First-principles data

crystal; symmetry; method; result
cubic PtLiAgSb; F-43m; RPA@r²SCAN; enthalpy of formation -0.4 eV atom⁻¹
cubic Zn2Si; Fm-3m; HSE06 hybrid DFT; "electronic density of states near the Fermi level (within about 0.2 eV) 0.167 states/eV per atom; avg. Fermi velocity vF 10.47 10⁵ m/s; shear modulus (VRH average) 33.91 GPa; Hill-averaged Young's modulus 88.56 GPa; c11 108.7 GPa; c12 59.75 GPa"